formula & space group & method & result \\
\hline
O11 S3 Sr2 & No. 1 & DFT-HSE06 & theoretical band gap Eg 7.62 eV \\
Ca1 Pb1 S2 & No. 166 & DFT-r2SCAN & average volume per atom 25.0 A^3/atom \\
La1 Li1 S4 Si1 & No. 40 & r2SCAN+rVV10 & net magnetic moment μ 0.00 μB/atom \\
B1 Nb1 O4 & No. 88 & DFT-HSE06 & theoretical band gap Eg 3.99 eV \\